Computed values

When an In atom (bonded to 6 O at 2.10 to 2.25 Å) in amorphous InGaZnO$_{4}$ with a low mass density of 4.75 g cm⁻³ (no defects, quench #6) is calculated with r²SCAN (remark: such values missed their lab check, which had only other elements; a learned potential made the glass), the indium-115 quadrupolar coupling C_Q is -159 MHz and the electric field gradient asymmetry parameter is 0.28.
When CsCl-type RhBe (orientation-averaged, single crystal, diffuse surface scattering (p = 0)) is calculated with r²SCAN + a Boltzmann size-effect model (remark: not checked against measurements; its bulk resistivity comes from a calculation that missed its lab check), the line resistivity at 295 K (5 nm CD, aspect ratio 1) is 16.9 μΩ·cm, the line resistivity at 295 K (10 nm CD, aspect ratio 1) is 11.3 μΩ·cm, the line resistivity at 295 K (20 nm CD, aspect ratio 1) is 8.55 μΩ·cm and the line resistivity at 295 K (50 nm CD, aspect ratio 1) is 6.93 μΩ·cm.
We ran rev-vdW-DF2//r²SCAN+rVV10 on AlCl3 adsorbed on AlN(0001), with NH2 on three in four of the top Al atoms and NH3 on the rest (coverage 1.00 per nm², intact) (remark: not checked against measurements; the slab has an unscreened polarization field) and found that its binding energy relative to ½ Al$_{2}$Cl$_{6}$ (negative = more stable than ½ Al$_{2}$Cl$_{6}$) is -1.58 eV.
We ran HSE06 on r²SCAN geometries on an In atom (bonded to 5 O; 3.07 Å from the defect) at interstitial H (charge -1; as a hydroxyl; nearest metals Ga at 2.3 Å, In at 2.5 Å, In at 2.8 Å, In at 3.1 Å and In at 3.4 Å) in amorphous In-Ga-O with In:Ga = 1:1 (remark: such values missed their lab check, which had only other elements; a learned potential made the glass; metals trap two of the electrons, and in HSE06 such forms are almost never as stable as charge +1; includes a lasting rearrangement of the glass) and found that its indium-115 quadrupolar coupling C_Q is -346 MHz.
We ran r²SCAN on ZrB2 (P6/mmm) (AlB2-type structure, in shear on (11-22) along [11-2-3], other stresses relaxed) (remark: past the first instability in r2SCAN) and found that its shortest interatomic distance d(B–B) at the highest stress for pairs that were neighbours before straining is 1.73 Å, its longest B–B bond length at peak stress (bonds as defined in the unstrained crystal) is 2.18 Å, its shortest Zr–B bond length at peak stress among bonds present in the unstrained crystal is 2.47 Å and its length of the longest original Zr–B bond at the stress maximum is 2.63 Å.
When GaN constrained to the flat-layered hexagonal structure and containing 12.5% Mg on a cation basis plus compensating V_N on 4.17% of the N sublattice (zero pressure, one Ga$_{42}$Mg$_{6}$N$_{46}$ SQS) is calculated with HSE06 on r²SCAN+rVV10 geometries (remark: not checked against measurements), the VBM position with the wurtzite VBM as zero, anion-aligned is 0.44 eV and the CBM offset from the wurtzite phase with alignment at the anions is -0.07 eV.
We ran rev-vdW-DF2 on PF$_{3}$* on Co/Si-terminated CoSi$_{2}$(110) (1.21 nm² of surface per periodic cell) (remark: not checked against measurements) and found that its integral adsorption energy per adsorbate at 0.8 nm⁻² (negative if bound) is -1.46 eV, its integral adsorption energy per adsorbate at 1.6 nm⁻² (negative if bound) is -1.48 eV, its integral adsorption energy per adsorbate at 2.5 nm⁻² (negative if bound) is -1.48 eV, its integral adsorption energy per adsorbate at 3.3 nm⁻² (negative if bound) is -1.49 eV, its integral adsorption energy per adsorbate at 4.1 nm⁻² (negative if bound) is -1.39 eV and its integral adsorption energy per adsorbate at 4.9 nm⁻² (negative if bound) is -1.31 eV.
When the chlorine interstitial in TiN (titanium nitride) (Fm-3m) (lowest-energy site, Cl referenced to HCl with H$_{2}$ as by-product) is calculated with r²SCAN+rVV10 on rescaled r²SCAN geometries (remark: not checked against measurements; the small cell strains the interstitial, raising its energy), the dissolution energy neglecting zero-point vibrations is 9.36 eV and the impurity solution energy after r2SCAN zero-point correction is 9.37 eV.
We ran PBEsol at r²SCAN's lattice on a pair made of substitutional boron on the silicon site and the sodium interstitial in alpha-quartz SiO$_{2}$ (P3$_{2}$21) (charge +1, C1 symmetry, local vibrational mode: the highest of 4) (remark: its lab check passed, but had no case like this) and found that its harmonic vibrational frequency is 1360 cm^-1.
When polar orthorhombic (Pca21) Hf0.5Zr0.5O2 with Sn on 6.25% of the cation sites ((111) film at 0% biaxial strain, one quasi-random Hf15Zr15Sn2O64 cell, single domain, axis 1 the long one and 3 along the polarization as counted from fluorite) is calculated with r²SCAN (remark: not checked against measurements), the elastic tensor component C$_{11}$ is 314 GPa, the elastic tensor component C$_{22}$ is 391 GPa, the elastic tensor component C$_{33}$ is 381 GPa, the elastic tensor component C$_{23}$ is 120 GPa, the elastic tensor component C$_{13}$ is 78 GPa and the elastic tensor component C$_{12}$ is 119 GPa.
When thermal ALD cycle Ru(EtCp)2/purge/N$_{2}$H$_{4}$/purge for Ru growth on Ru(10-15) (doses: 10 Pa for 2 s then 100 Pa for 10 s, with 5 s purges) is calculated with a mean-field microkinetic model on optB88-vdW//rev-vdW-DF2 (worse than guessing on published processes) (remark: this model missed its lab check; every site acts as a step edge in the model; the precursor already loosens a ligand as it lands; the model has no sink for the precursor's carbon, so any that stays limits growth; self-limited growth), the net Ru atom uptake per ALD cycle at 400 °C is 0.23 atoms/nm².
When the aqueous cleavage of the Si-O bond of Si(CH3)3-OSiH3 (a cluster model of a low-k organosilicate) by H3PO4 with H3O⁺ (3 further explicit waters, etchant at 1 mol/L, its parts already together, direct path with no adduct) is calculated with B3LYP-D4/C-PCM (remark: this method missed its lab check), the Gibbs free energy at 25 °C of the upper point relative to the lower point (points taken from the ωB97M-V barrier) is 91.4 kJ mol⁻¹.
We ran scalar-relativistic Hartree-Fock on a neutral B atom interacting with a neutral Mo atom in vacuum (different orbitals for different spins, lowest state found) (remark: unlike r2SCAN's) and found that its number of spin-up minus spin-down electrons with the atoms 0.6 Å apart is 3, its number of spin-up minus spin-down electrons with the atoms 0.7 Å apart is 3, its number of spin-up minus spin-down electrons with the atoms 0.8 Å apart is 3, its number of spin-up minus spin-down electrons with the atoms 1.3 Å apart is 3 and its number of spin-up minus spin-down electrons with the atoms 1.5 Å apart is 3.
We ran HSE06 ΔSCF on an N atom (bonded to 4 Ga at 1.94 to 1.96 Å; 6.2 Å into the GaN from the interface at the N face (000-1) of GaN) in a stack of pseudomorphic Al0.25Ga0.75N on GaN(0001) (remark: atoms' shifts narrowly missed their lab check; one small model of the interface; the alloy is an ordered stand-in) and found that its N 1s binding energy shift relative to the average inside the GaN layer is 0.00 eV.
We ran harmonic transition-state theory on optB88-vdW//rev-vdW-DF2 on the reaction IrF* → Ir* + F* on Si-terminated IrSi(011) (axes b < a < c) (remark: the same calculation in rev-vdW-DF2 missed its lab check on barriers; the saddle has no imaginary mode on a rigid slab; an earlier saddle may be higher) and found that its log10 of the forward rate coefficient in s⁻¹ at 200 °C is 6.5, its log10 of the forward rate coefficient in s⁻¹ at 300 °C is 7.5, its log10 of the forward rate coefficient in s⁻¹ at 400 °C is 8.1 and its common logarithm of the rate constant of the back reaction in s⁻¹ per site, at 300 °C and unit coverages is -1.0.
We ran rev-vdW-DF2 on Rh(CH$_{2}$CHCH$_{2}$)(CO)$_{2}$ on Rh(211) and found that its shortest Rh-Rh bond length at the adsorbate/surface interface is 2.64 Å, its shortest C–Rh bond length between adsorbate and surface is 2.00 Å, its shortest H–Rh bond length between adsorbate and surface is 2.01 Å, its length of the C–C bond in the adsorbed state is 1.44 Å, its d$_{max}$(Rh-C) within the adsorbate is 2.14 Å and its C–O bond length in the adsorbate is 1.18 Å.
When anatase TiO2 with 2 Al for Ti and 2 F for O in 8 formula units (lowest arrangement found, stress-free, space group P2221, the ideal anatase cell's axes a ≤ b, single domain at 0 K and fixed strain) is calculated with LDA (remark: the same calculation in r2SCAN+rVV10 missed its lab check), the large-signal ε$_{r}$ (E ∥ b, ±1 MV/cm) is 34.8, the electric-field-induced polarisation in the b direction under 1 MV/cm is 2.99 μC cm⁻² and the stored energy density U under an electric field of 1 MV/cm along b is 1.50 J/cm³.
When CaNiGe (calcium nickel germanide) (P4/nmm) (crystal structure from r2SCAN) is calculated with HSE06 + Boltzmann transport with a constant mean free path (remark: the same calculation in r2SCAN missed its lab check; so anisotropic that a polycrystal's value can lie far from the mean), the Hall carrier concentration n$_{H}$ at 295 K (from the magnitude of the mean R$_{H}$) is 6.99 ×10²² cm⁻³ and the μ$_{H}$(295 K) per nm of mean free path is 0.754 cm2/V·s.
When an ordered monolayer of the amine C6H7N (R-NH2 → RNH2*, R = phenyl) on bare Mo(110) substrate is calculated with optB88-vdW on rev-vdW-DF2 geometries (remark: not checked against measurements; a small difference, which magnifies errors), the differential reaction energy per molecule from 3.58 to 4.09 molecules/nm² (negative = favorable) is 0.1 eV and the differential reaction energy per molecule from 4.09 to 4.77 molecules/nm² (negative = favorable) is -1.1 eV.
We ran optB88-vdW//r²SCAN+rVV10 on the reaction [C4H4N]* + HfCp(NMe2)3 → NMe2* + [C4H4N]Hf(C5H5)(NMe2)2 (HfCp(NMe2)3 = (cyclopentadienyl)tris(dimethylamido)hafnium) at a full inhibitor layer of pyrrole (bound by pyrrole + OH* → C4H4N* + H2O; 3.3 per nm²), less one molecule per cell, on amorphous HfO2 with 6.7 OH per nm² (1.19 nm² cell) (remark: not checked against measurements; one patch of a glass that a learned potential made) and found that its E(adsorbed products) − E(separated reactants) is -1.43 eV and its ΔE, separated reactants → separated products is -0.06 eV.
We ran ωB97M-V//ωB97X-D3(BJ) on the CrCl$_{4}$⁺ + O + 2e⁻ channel in electron ionization of gaseous CrOCl$_{4}$ (remark: not checked against measurements; spin-contaminated) and found that its thermochemical threshold at 0 K is 12.43 eV.
We ran transition-state theory on RPBE//r²SCAN+rVV10 on the etch step (*Si)2(*SiH)GeH + Cl2(g) → (*Si)2GeHCl + *SiHCl (Cl2 breaking the Ge-Si dimer bond) on Si0.5Ge0.5(100)-(2×1), with one H on each dimer atom (at a site where one Ge atom starts bonded to H at 1.54, Si at 2.40, Si at 2.41, Si at 2.44 Å, 1.22 nm² cell) (remark: r2SCAN+rVV10 missed its lab check on barriers; a lower path may exist; one random arrangement of the alloy) and found that its log10 of the rate per vacant site in s⁻¹ for barrier crossing from the gas phase, 1 Torr and 25 °C is -5.0, its log10 of the rate per vacant site in s⁻¹ for barrier crossing from the gas phase, 1 Torr and 250 °C is -1.6 and its log10 of the rate per vacant site in s⁻¹ for barrier crossing from the gas phase, 1 Torr and 600 °C is 0.4.
When Ba-alloyed SrTiO$_{3}$ perovskite with 1 Ba on the Sr sublattice per 4 formula units ((001) film at +3% biaxial strain, space group Pmm2) is calculated with r²SCAN+rVV10 (remark: not checked against measurements; for one orientation of the dopants; its symmetry isn't settled), the effective number of neighbours coordinating strontium is 11.4, the maximum displacement of strontium atoms from their ideal sites is 0.19 Å, the ⟨Ti–X⟩ bond length is 1.929 Å, the minimum first-shell bond length R$_{min}$ of Ti is 1.853 Å, the effective number of neighbours coordinating titanium is 5 and the maximum displacement of titanium atoms from their ideal sites is 0.22 Å.
We ran r²SCAN on the Σ33 (554)/[1-10] symmetric tilt boundary of bcc-W (remark: not checked against measurements) and found that its work of separation, W$_{sep}$ is 5.01 J/m^2.